Computed values

Q: What does PBE0-D3(BJ)//ωB97X-D3(BJ) give for the gas-phase ion-pair formation e⁻ + IrI(CO)3 → Ir(CO)3⁺ + I⁻ + e⁻ (remark: not checked against measurements)?
A: The Eth (thermochemical, 0 K) is 7.80 eV.